r2SCAN molecular dynamics gives the recoil ejection of AlF2 from the surface of non-crystalline Al2O3 with F, in reconstructed form (22.45 eV recoil along the outward surface normal applied to AlF2 as a unit, bridging ligands included, 4 Al-O and 2 F-Al surface bonds, Al 2.99 Å beneath the topmost atom, 1.11 nm² supercell, T = 0 K, single MD trajectory) (remark: a learned potential made the glass) a maximum restoring force on AlF2 of 6.72 eV/Å, an AlF2 height relative to its initial position at maximum force of 0.890 Å, a θ of ejected AlF2 (from the normal, on clearing the surface) of 27 deg, a translational kinetic energy of AlF2 parallel to the surface at the moment of escape of 0.89 eV, a rotation-vibration kinetic energy of the AlF2 fragment as it breaks free of the surface of 0.81 eV and a kinetic energy of the substrate when the AlF2 group clears the surface of 2.47 eV.